First-principles data

Crystal, Space group, Method, Remark, Highest zone-center phonon frequency [cm-1]
TaW, P4/nmm, DFT-PBEsol, without LO-TO splitting, 204
ZnSr3N2O, "P4/mmm, no. 123", PET-OMAD-S (machine-learned potential), without LO-TO splitting, 671
GaNaCs2I4, "P2/m, no. 10", DFT-PBEsol, without LO-TO splitting, 120
Li2SrO2, "I41/amd, no. 141", SevenNet-l3i5 (machine-learned potential), without LO-TO splitting, 758